First-principles data

r2SCAN on HSE06 geometries run on wurtzite GaN (space group P63mc), F on N's site next to F on N's site, charge +1, spin 1/2, about C1 symmetry, nucleus: Ga with 3 N at 1.97 to 1.99 Å and 1 Ga at 2.51 Å, 3.13 Å from the atom with the most spin (remark: this charge is never the stable one; the sign means little, as η is near 1) finished: ⁶⁹Ga nuclear quadrupole coupling eQV_zz/h = 19.7 MHz